DFT results

r2SCAN+rVV10 predicts that Cu_i in LiInHfZrS6 [C2, no. 5] has a relaxation volume of one Cu interstitial of 3.6 Å3 and a change in the cell's net magnetic moment due to a single copper interstitial of 0.00 μB.
r2SCAN+rVV10 gives TlCd3TiTa3O14 [R-3m, no. 166] a cell volume per atom of 12.4 Å³/atom.
the study of a defect (r2SCAN, along one configuration coordinate) gives N on O's site in delafossite LaCuO2 [R-3m] a RT width of the acceptor PL band of 0.47 eV and a total Huang-Rhys (HR) factor of the defect centre of 13.6.
r2SCAN+rVV10 gives the Ag3SbTe4 (11-1) surface [C2/m, no. 12] a work function Φ of 4.93 eV.
DFT (r2SCAN) predicts that Al2Ti7O15 [C2/m, no. 12] has an enthalpy of formation of -3.26 eV per atom.
hybrid DFT (HSE06) predicts that ordered Ba0.5Sr0.5O [P4/mmm, no. 123] has a magnetization M of 0.00 μB per atom.
r2SCAN+U ΔSCF, scaled to measurement predicts that La2Mg3Si3O12 [I41/acd] (remark: in a strongly distorted host) has a position of the lowest-energy 4f-5d absorption band of trivalent cerium of 2.45 eV and a Ce³⁺ 5d–4f emission energy of 2.09 eV.
r2SCAN+U gives Ni13FeO14 [C2/m, no. 12] a formation energy with respect to competing phases of 13 meV/atom.
DFT (r2SCAN) gives PbZn7Al16O32 [P-43m] a bulk modulus B0 of 205 GPa.
DFT (r2SCAN) gives NiSiTe [R-3m, no. 166] a computed band gap of 0.00 eV.
DFT (r2SCAN) gives the Ba4Sn2RuO10 (001) surface [I4/mmm, no. 139] a r2SCAN-calculated energy of nondissociative adsorption of H2O of -0.81 eV.
r2SCAN+rVV10 predicts that Na2Si7As6 [C2/m] has a density of 3.30 g cm⁻³, a formation energy with respect to competing phases of 16 meV/atom and a cohesion energy of 3.85 eV per atom.
DFT (r2SCAN) gives ScMoGe [P-62m, no. 189] (remark: the magnetic order is undecided) a largest local moment of 0.65 μB, a μ0M of 0.17 T, a magnitude of the spin polarisation P at the Fermi energy of 20 % and a ferromagnetic stabilization energy relative to the lowest competing magnetic order of 3 meV per magnetic atom.
r2SCAN+rVV10 predicts that K4Bi2Si2O7(CO3)2 [R-3m, no. 166] has a magnetization M of 0.00 μB per atom.
r2SCAN+rVV10 predicts that In5As3Te2 [P3m1, no. 156] has an enthalpy of formation of -0.33 eV per atom.
r2SCAN+D4 gives Mo13S25 [Pmma] a cell volume per atom of 18.4 Å³/atom.